{"formula": "hexagonal SrPt3Si2", "sg": "P6/mmm", "xc": "HSE12", "density of states N(E) averaged over approximately E_F ± 0.4 eV [states/eV per atom]": 0.381}